Computed values

[DFT (PBEsol)] V6PtMg (Pm-3) (remark: doubtful): intrinsic resistivity at 300 K = 146.2 uOhm cm
[PET-OMat-S (machine-learned potential)] BaCaSi4 (I-4m2): VRH shear modulus G = 35.29 GPa, aggregate Young's modulus Y (VRH) = 87.62 GPa, c11 = 92.23 GPa, c12 = 29.62 GPa, c13 = 30.12 GPa, c33 = 157.4 GPa
[r2SCAN meta-GGA] Ni2SrBaSi2 (Imma, #74): mean nearest-neighbour (NN) distance of strontium for a coordination number of 13 = 3.529 Å
[DFT (PBEsol)] Ca3SiO5 (C3S) (P-43m, #215): K_0 = 109 GPa
[HSE12] ZrGe (zirconium monogermanide) (Cmcm, #63), -3% equibiaxial strain in (001): calculated bandgap = 0.00 eV [experiment: unstrained ZrGe (Pnma): band gap = 0 eV (metallic, no gap)]
[r2SCAN meta-GGA] AlCuMg (Imma, #74), pressurized to 5 GPa: average volume per atom = 14.8 Å³ per atom
[PBE0] AuNbF6 (Fm-3m): average volume per atom = 21.8 Å³ per atom
[MACE-MPA-0 (machine-learned potential)] LuLaSi2O7 (C2, #5): minimum optical phonon frequency ω_min at the Γ point (imaginary modes negative) = 62.39 1/cm